Computed values

We ran mBEEF on S3 Se3 Ta1 W2 (Cm) (remark: doubtful: it includes the strain energy of another functional's geometry) and found that its formation energy per atom is -0.68 eV atom⁻¹. When MgSnPb3Se5 (Cm) is calculated with optB88-vdW (remark: doubtful: it includes the strain energy of another functional's geometry), the formation energy per atom is -0.76 eV atom⁻¹. We ran DFT-HSE06 on Al2 Au2 Zn1 (Pmmn) (remark: doubtful: it includes the strain energy of another functional's geometry) and found that its formation energy per atom is -0.36 eV atom⁻¹. We ran DFT-PBEsol on Co1 Cu2 Ni1 (R-3m) and found that its formation energy per atom is 0.08 eV atom⁻¹. We ran PET-MAD-S 1.6 (machine-learned potential) on Hf1 Mo2 Si4 Zr3 (Amm2) and found that its formation energy per atom is -0.88 eV atom⁻¹. When HfNbAu (P4/nmm) is calculated with DFT (LDA) (remark: doubtful: it includes the strain energy of another functional's geometry), the formation energy per atom is -0.38 eV atom⁻¹. When CrPtNi3 (C2/m) is calculated with DFT-HSE06 (remark: doubtful: it includes the strain energy of another functional's geometry), the formation energy per atom is 0.33 eV atom⁻¹. When Sb1 Sc5 Se5 (C2/m) is calculated with r²SCAN+SOC (remark: doubtful: it includes the strain energy of another functional's geometry), the formation energy per atom is -1.78 eV atom⁻¹. When Cd1 Hg1 Te5 Zn3 (R3m) is calculated with PET-OMat-S (machine-learned potential), the formation energy per atom is -0.39 eV atom⁻¹. When O10 Ti3 Zn2 Zr1 (Cm) is calculated with DFT-PBEsol, the formation energy per atom is -2.74 eV atom⁻¹. We ran PET-OMAD-S (machine-learned potential) on BaPtAl2 (Cmcm) and found that its formation energy per atom is -0.76 eV atom⁻¹. We ran rVV10 on S1 Sb4 Te5 (Pm) and found that its formation energy per atom is -0.14 eV atom⁻¹. We ran optB88-vdW on Sr2Mg2Ag3AuZn2 (C2) (remark: doubtful: it includes the strain energy of another functional's geometry) and found that its formation energy per atom is -0.37 eV atom⁻¹. We ran r²SCAN+SOC on In3Ga2Sn2 (C2/m) and found that its formation energy per atom is 0.11 eV atom⁻¹. When Co2 Cu1 F8 Sr1 (Cmmm) is calculated with r²SCAN+rVV10, the formation energy per atom is -2.59 eV atom⁻¹. When Fe4 Mn1 Ni5 Pd2 Pt4 (P2/m) is calculated with PET-OMat-S (machine-learned potential), the formation energy per atom is -0.15 eV atom⁻¹. When SnPb2P2Se6 (P3) is calculated with DFT-PBEsol, the formation energy per atom is -0.24 eV atom⁻¹. We ran DFT (LDA) on Ba1 Ga1 Zn1 (Pnma) (remark: doubtful: it includes the strain energy of another functional's geometry) and found that its formation energy per atom is -0.31 eV atom⁻¹. We ran DFT-HSE06 on Al2 As4 In3 Sb1 (Imm2) and found that its formation energy per atom is -0.39 eV atom⁻¹. We ran DFT-r2SCAN on C2 N3 Nb5 Ta5 (P3m1) and found that its formation energy per atom is -0.83 eV atom⁻¹. When Co5 Ir1 Sc6 (Cmmm) is calculated with DFT-r2SCAN, the formation energy per atom is -0.47 eV atom⁻¹. When S6 Se1 Te1 W4 (Pm) is calculated with r²SCAN+D3(BJ), the formation energy per atom is -0.79 eV atom⁻¹. When Hf2AlGe4 (P-4m2) is calculated with r²SCAN+SOC (remark: doubtful: it includes the strain energy of another functional's geometry), the formation energy per atom is -0.35 eV atom⁻¹. We ran DFT-PBEsol on Ba2Ag6As5 (I4/mmm) and found that its formation energy per atom is -0.37 eV atom⁻¹.